First-principles data

Q: What does r2SCAN give for PdTaF6 (Fm-3m) (external pressure of 6 GPa) (remark: doubtful: the average over energy may be far from the value at the Fermi level itself, and can even change the other way)?
A: The DOS within ~0.2 eV of E_F is 0.934 states/eV per atom.

Task: estimate the HSE06+D3 result for AuGaP2Se6 (P-31c).
Answer: mass density 5.604 g/cm^3, ⟨d_NN⟩ 2.299 Å, a-axis lattice constant 6.353 Å, c lattice constant 13.60 Å and ⟨d⟩ from the Au site to its 6 NNs 2.850 Å